DFT results

According to DFT (r2SCAN), rhombohedral CdSnAsSb (space group R3m) (+4.5% uniaxial strain along [0001], other dimensions held) has a frequency of the lowest Γ-point optical mode (negative values denote imaginary frequencies) of 41.01 1/cm.

According to HSEsol, hexagonal titanium silver indium nitride Ti4AgInN2 (space group P-6m2) has a calculated Eg of 0.00 eV.